## free-standing HfO2 slab (parent phase: polar orthorhombic Pca21, orientation: (101), cation layers: 8), polar axis c, with 5 H2O taken up on each face per 36 Å² cell
r2SCAN+rVV10 results
remark: not checked against measurements; includes the effect of the field from its faces' net charge
slab energy in excess of the bulk crystal and free H2O at 0 K, divided by the total area of both surfaces: -0.638 J m-2
energy measured from the monoclinic (P21/c) bulk and a reservoir of free H2O at 0 K: -136.4 meV per cation

## free-standing Hf0.5Zr0.5O2 slab (parent phase: polar orthorhombic Pca21, orientation: (111), cation layers: 5), polar axis c, Hf and Zr in alternate planes, with 2 × (F⁻ added on the positive face and O replaced by F on the negative face) per 45 Å² cell
r2SCAN+rVV10 results
remark: not checked against measurements; includes the effect of the field from its faces' net charge
surface excess energy per unit area, averaged over the top and bottom surfaces and referenced to the crystal and free HF and H2O at 0 K: 0.575 J m-2
ΔE vs. bulk m-phase (P21/c) and free HF and H2O at 0 K: 201.6 meV per cation